Within r2SCAN+rVV10, antipolar orthorhombic (Pbca) ZrO2 with Ba on 6.25% of the cation sites and Ta on 12.5% of the cation sites (stress-free, one quasi-random Zr26Ta4Ba2O64 cell) is found to have an effective coordination of Ta atoms of 6.4, a mean bond length at Ta sites of 2.039 angstrom, an effective coordination of Zr atoms of 6.7, a mean bond length at Zr sites of 2.151 angstrom, an effective coordination of Ba atoms of 7.0 and a mean bond length at Ba sites of 2.518 angstrom.